First-principles data

tetragonal AgInCl₄ (I-4) by DFT (LDA) -> atomic volume 25.8 Å³/atom
Ti3Cu (Pm-3n) by BEEF-vdW -> longitudinal sound velocity v_l (polycrystalline) 5.825 km/s, v_t (polycrystal) 3.040 km/s, Debye temperature (elastic) 404.6 K